formula & space group & system & theory & remark & result \\
\hline
Si(100)-(2×1), with one H on each dimer atom & - & reaction Si-H* + Ru(EtCp)(dmpd) → Si-Ru(dmpd)* + EtCpH (with further changes of bonds; Ru(EtCp)(dmpd) = (2,4-dimethylpentadienyl)(ethylcyclopentadienyl)ruthenium), 1.18 nm² cell, gas at 10 Pa & transition-state theory on r2SCAN+rVV10 & this method missed its lab check on sticking probabilities; a lower path may exist; crowded by its periodic images; other bonds change too; the saddle covers only part of the step; with estimated vibrations & base-10 logarithm of the per-site net rate in s⁻¹ at 150 °C, assuming no competing reactions -13.1; base-10 logarithm of the per-site net rate in s⁻¹ at 250 °C, assuming no competing reactions -10.8; base-10 logarithm of the per-site net rate in s⁻¹ at 350 °C, assuming no competing reactions -9.1; base-10 logarithm of the per-site net rate in s⁻¹ at 450 °C, assuming no competing reactions -7.9 \\
gas-phase dissociation ZnEtF → ZnF + C2H5 & - & - & ωB97M-V//ωB97X-D3(BJ) & not checked against measurements & 0 K bond dissociation energy 3.01 eV \\
electron-attachment-induced cleavage of vapor-phase OsO$_{2}$F$_{2}$ into neutral OsO$_{2}$F and the atomic fluorine anion & - & - & PBE0-D3(BJ)//ωB97X-D3(BJ) & not checked against measurements & thermodynamic energy threshold E$_{thr}$ at 0 K 0.13 eV \\
tetragonal HfSiO$_{4}$ (hafnium orthosilicate) & I4$_{1}$/amd, tetragonal & B$_{\mathrm{Si}}$, charge -1, atom: Hf with 8 O at 2.11 to 2.38 Å, 2.8 Å from the defect & r2SCAN & - & net Bader charge on Hf in the ground state 2.73 e; change in Hf Bader charge relative to the perfect crystal -0.01 e \\
the aqueous cleavage of the Si-Si bond of SiH2(OH)-Si(OH)3 (a cluster model of silicon) by F⁻ & - & 3 further explicit waters, etchant at 1 mol/L, associative path & ωB97M-V/SMD//B3LYP-D4 & this method missed its lab check; the vibrations don't confirm a saddle & activation free energy from the separated reactants to the first transition state (Si–F bond formation) at 25 °C 36.9 kJ mol⁻¹ \\
single Cd atom on freestanding 1H-WS$_{2}$ monolayer with one S vacancy in the top S layer & - & as adsorbed, bottom-side approach & r2SCAN+rVV10 & - & net Bader charge of Cd 0.09 e; site-projected moment of Cd (Hirshfeld scheme) 0.00 Bohr magnetons; N↑ − N↓ 0 Bohr magnetons; shortest cadmium–sulfur distance 3.42 Å \\
F on O's site in amorphous In2O3 & - & charge -1, as a fluoride ion, with two electrons trapped near it, with F bonded to In at 2.14 Å, In at 2.42 Å, In at 2.60 Å & r2SCAN & a learned potential made the glass; in a larger cell the conduction band may take its electrons & harmonic frequency of the defect's highest localized mode with the host clamped 340 1/cm; Bader charge on that F atom -0.81 e \\
Cu & Fm-3m & B migration by the interstitial mechanism, path: the lowest for long-range travel & RPBE & the same calculation in PBEsol missed its lab check & lowest eigenvalue of the saddle-point elastic dipole tensor relative to the orientation-averaged ground state (positive for lattice expansion) -5.3 eV; ΔP$_{2}$ (ΔP$_{1}$ ≤ ΔP$_{2}$ ≤ ΔP$_{3}$), principal values of the saddle-point elastic dipole minus the orientation-averaged ground-state dipole, positive = expansive -1.4 eV; max. principal value of the migration dipole tensor, transition state minus orientational average of the ground state (> 0 for expansion) 11.1 eV \\
hexagonal ZnO (zinc(II) oxide) & P6$_{3}$mc, hexagonal & WZ, (10$\bar{1}$1)[$\bar{1}$2$\bar{1}$0] shear loading, other σ$_{ij}$ = 0 & r2SCAN & not checked against measurements & engineering shear strain γ at the ideal shear strength 26.4 % \\
cubic IrAl & Pm$\bar{3}$m, cubic & off-center H on Ir's site & r2SCAN + defect scattering theory & not checked against measurements; spin-orbit coupling would change it & residual resistivity increase per at.% of defects, dilute limit 8.27 μΩ cm per at.% \\
aqueous oxidation of the Ge-H bond of GeH(GeH3)2-H (a cluster model of germanium) by H2O2 with NH3 & - & extra explicit H2O: 3, etchant: 1 M and preassociated, oxidation: single-step & ωB97M-V/SMD//B3LYP-D4 & this method missed its lab check; the change with temperature is unreliable; B3LYP-D4 and ωB97M-V disagree, so the saddle may be misplaced; probably too high, as this functional overestimates saddles with a long O-O bond; ωB97M-V's barriers for Ge and SiGe are far above those from measured etch rates & Gibbs free energy of activation ΔG‡ at 80 °C for the greatest climb from the reactants or any previously reached minimum 164.9 kJ mol⁻¹; decadic logarithm of the Eyring–Polanyi rate per bond in s⁻¹ at 80 °C with the pre-formed etchant complex at 1 mol dm⁻³ -11.5 \\
rhombohedral NiTe (nickel(II) telluride) & R$\bar{3}$m, rhombohedral & - & RPBE & without dispersion, so weakly bound layers or chains may lie too far apart & a$_{hex}$ 3.931 Å; c$_{hex}$ 21.478 Å \\
ionizing electron–SnH(NH$_{2}$)$_{3}$ collision in the gas phase that yields the SnH(NH$_{2}$)$_{2}$ cation, a neutral NH$_{2}$ fragment and 2 free electrons & - & - & CCSD(T)//ωB97X-D3(BJ) & not checked against measurements & thermodynamic energy threshold E$_{thr}$ at 0 K 9.85 eV \\
Me3In on the clean (110) face of GaAs & - & coverage 0.74 per nm², reacted: split into InC2H6 (on As) and CH3 (on Ga), 1 In-C bond opened & rev-vdW-DF2//r2SCAN+rVV10 & the same calculation in r2SCAN+rVV10 missed its lab check; other products may be lower & reactive adsorption energy from the gas (negative if exothermic) -1.49 eV \\
porous organosilicate glass (SiCOH) with two methyl groups to three Si (modelled as Si27C18O45H54) & - & reaction Si-CH3 + HCl → Si-Cl + CH4 of one molecule with one Si-CH3 bond, at one 1.84 Å bond picked for a low product, with the attacked Si bonded to 3 O and 1 C, and the leaving C to 3 H and 1 Si at angles of 110°, 111° and 111° to the bond & PBE0-D3(BJ) on r2SCAN+rVV10 geometries & the same calculation in r2SCAN+rVV10 missed its lab check on reaction energies; the glass is a bond-switching model & final-state energy relative to the free reactant molecule and pristine glass (by-product in the gas phase, negative if exoergic) -1.03 eV \\
O + Re system (two neutral atoms in free space) & - & lowest state found, impact parameter b = 0, vs. E$_{cm}$ & scalar-relativistic LDA & not checked against measurements & minimum interatomic separation R$_{min}$ in a collision at 300 eV 0.675 Å; minimum interatomic separation R$_{min}$ in a collision at 1000 eV 0.4791 Å; minimum interatomic separation R$_{min}$ in a collision at 3000 eV 0.3261 Å \\
aqueous [Pd(OH)4]²⁻ & - & square planar, singlet & ωB97M-V/SMD//B3LYP-D4 with no outer waters & - & palladium–hydroxo Wiberg bond order (WBO) 0.38 \\
zinc-blende Si$_{0.5}$Ge$_{0.5}$ & - & H$_{\mathrm{i}}$–Va$_{\mathrm{Si}}$ pair, an ordered alloy, charge +1, C3v symmetry, local vibrational mode: the highest of 2, mainly a stretch of Ge-H & r2SCAN & the cell may be too small & fractional contribution of the defect's hydrogen atom to the kinetic energy of the mode 0.99; displacement angle θ relative to ⟨111⟩ (defect H) 0 degrees \\
gaseous B(NH3) & - & name: ammineboron & binary-encounter-Bethe (BEB) theory on Hartree-Fock orbitals with an ωB97M-V threshold & not checked against measurements & Maxwellian EII rate coefficient at kT_e = 2 eV 1.7e-15 m³/s; Maxwellian EII rate coefficient at kT_e = 3 eV 6.5e-15 m³/s; Maxwellian EII rate coefficient at kT_e = 5 eV 2.2e-14 m³/s; Maxwellian EII rate coefficient at kT_e = 10 eV 6.9e-14 m³/s \\
cleavage of hydrogen from surface-bound CH$_{3}$CCH, with CH$_{2}$CCH and H both staying adsorbed, on CoSi$_{2}$(111) terminated by silicon & - & - & rev-vdW-DF2 & - & TS C···H distance (bond cleavage) 1.94 Å; ν$_{imag}$ of the transition state (magnitude, slab frozen) 556 1/cm; net QTAIM charge on the adsorbate in the transition state -1.83 e; zero-point vibrational energy correction to the forward reaction barrier -0.17 eV \\
a free-standing (111) film of 5 cation layers cut from polar orthorhombic (Pca21) ZrO2 & - & polar axis c, at -1.5% biaxial strain, bare & r2SCAN+rVV10 & not checked against measurements & energy of the equally strained parent crystal relative to the unstrained bulk monoclinic (P21/c) phase 53.5 meV per cation; vacuum level (VL) offset of the +P face with respect to the −P face -1.97 eV \\
an isolated pair of neutral Fe and Xe atoms & - & lowest electronic state found, relative to the separate atoms & scalar-relativistic MP2 & not checked against measurements & energy relative to the separated atoms at R = 0.5 Å 2116.0 eV; energy relative to the separated atoms at R = 0.6 Å 1141.0 eV; energy relative to the separated atoms at R = 0.7 Å 669.7 eV; energy relative to the separated atoms at R = 0.8 Å 417.9 eV; energy relative to the separated atoms at R = 0.9 Å 263.9 eV; energy relative to the separated atoms at R = 1 Å 164.6 eV \\
a-Si$_{3}$N$_{4}$ with 4.3 NH$_{2}$/nm² and 4.3 NH/nm² & - & reaction N-H* + SnCl4 → N-SnCl3* + HCl, 1.16 nm² supercell & ωB97M-V//r2SCAN+rVV10 & not checked against measurements; its edge-sharing tetrahedra may be unusually reactive; one patch of a glass that a learned potential made; the slab has a lower form & final-state energy with products adsorbed, relative to reactants at infinite separation -0.81 eV; overall reaction energy, separated reactants to separated products -0.45 eV; desorption energy of the gaseous by-product 0.36 eV \\
elementary step Me-amd_ads + NH$_{3}$_ads → HMe-amd_ads + NH$_{2}$_ads on the (10$\bar{1}$5) facet of Ru & - & HMe-amd: N,N'-dimethylacetamidine, Me-amd: N,N'-dimethylacetamidinate & optB88-vdW//rev-vdW-DF2 & the same calculation in rev-vdW-DF2 missed its lab check & barrier height from the separately adsorbed reactants 0.88 eV \\
thermal Ir ALD (precursor: Ir(COD)Cp, reactant: HCOOH, substrate: Ir(211)) & - & doses: 10 Pa for 2 s then 100 Pa for 10 s, with 5 s purges, cod: 1,5-cyclooctadiene & a mean-field microkinetic model on optB88-vdW//rev-vdW-DF2 (worse than guessing on published processes) & this model missed its lab check; every site acts as a step edge in the model; the model has no sink for the precursor's carbon, so any that stays limits growth; self-limited growth, with solid C favoured & net number of Ir atoms deposited per unit area per cycle at 400 °C 1.5 atoms/nm² \\
H-adatom-decorated vanadium-on-Mo defect in unsupported monolayer MoS$_{2}$ (2H phase) & - & - & rev-vdW-DF2 & - & charge state with the lowest formation energy at midgap E$_{F}$ 0.00 e \\
methylated amorphous SiO$_{2}$ with 2.8 Si-CH$_{3}$/nm² and 1.4 OH/nm² (model of SiOCH) & - & bis(cyclopentadienyl)ruthenium adsorbed on a full inhibitor layer of acetic acid (bound by AcOH + OH* → C2H3O2* + H2O; 0.7 per nm²), 1.45 nm² supercell & transition-state theory on ωB97M-V//r2SCAN+rVV10 & not checked against measurements; one patch of a glass that a learned potential made; the slab may have a lower form; with estimated vibrations & Arrhenius parameter E$_{a}$ of molecular desorption at 250 °C 0.52 eV; log10 of the rate coefficient for molecular desorption in s⁻¹ at 150 °C 10.1; log10 of the rate coefficient for molecular desorption in s⁻¹ at 250 °C 11.3; log10 of the rate coefficient for molecular desorption in s⁻¹ at 350 °C 12.1 \\
polar Pca2_1 Hf$_{0.5}$Zr$_{0.5}$O$_{2}$(001) slab between the Ti faces of two TiN(111) electrodes shorted together & - & t = 8 cation layers, ordered alloy, B1 TiN strain-matched to the film, abrupt monodomain model, P = 0 for cubic fluorite, 1/2 excess N per outermost cation at the top interface, P pointing from bottom to top & r2SCAN+rVV10 & not checked against measurements; a band edge is near the Fermi level in r2SCAN+rVV10, so carriers may spill into the film & P$_{⊥}$(mid-film)/P$_{⊥}$(bulk) 89 % \\
Ag substituting for Ru at the Σ5 (310)[001] symmetric tilt grain boundary in CsCl-type RuAl & - & 1.18 solute atoms per nm² & RPBE & not checked against measurements; the solute's site lies off the boundary plane & most-stable-site segregation energy, bulk RuAl same-site reference, negative when bound -0.12 eV \\
the gas-phase dissociative ionization e⁻ + Al(iPr)2 → Al(iPr)⁺ + iPr + 2 e⁻ & - & - & r2SCAN-D4//ωB97X-D3(BJ) & not checked against measurements & thermodynamic energy threshold E$_{thr}$ at 0 K 8.52 eV \\
gas-phase reaction Cu(nacnac)(py) → Cu(nacnac) + pyridine & - & nacnac: N,N'-dimethyl-2,4-pentanediiminato, py: pyridine & r2SCAN-D4//PBE0-D3(BJ) & this method missed its lab check & bond dissociation energy at 298 K (as an enthalpy) 116.9 kJ mol⁻¹ \\
pristine surface of amorphous InGaZnO$_{4}$ & - & C atom (in C2H5S; bonded to 2 H, C and S) of reacted EtSH (split into C2H5S (on Zn) and H (on O)), adsorbed at an areal density of 0.86/nm² & HSE06 ΔSCF on r2SCAN+rVV10 geometries & not checked against measurements; one small patch, and a learned potential made the glass; other products may be lower & core-level C 1s binding-energy shift (relative to C bonded to 2 H, C and S in gaseous EtSH) -0.38 eV \\